Calculated properties

Task: estimate the scalar-relativistic LDA result for the Li–C pair (neutral atoms, isolated) (lowest electronic state found, classical scattering by the repulsive part of the potential, by centre-of-mass energy) (remark: not checked against measurements).
Answer: momentum-transfer cross section at 100 eV 0.731 Å², momentum-transfer cross section at 300 eV 0.319 Å², momentum-transfer cross section at 1000 eV 0.101 Å² and momentum-transfer cross section at 3000 eV 0.0259 Å²

Task: estimate the scalar-relativistic LDA result for the K–In pair (neutral atoms, isolated) (lowest electronic state found, classical scattering by the repulsive part of the potential, by centre-of-mass energy) (remark: not checked against measurements).
Answer: momentum-transfer cross section at 100 eV 4.45 Å², momentum-transfer cross section at 300 eV 2.61 Å², momentum-transfer cross section at 1000 eV 1.38 Å² and momentum-transfer cross section at 3000 eV 0.681 Å²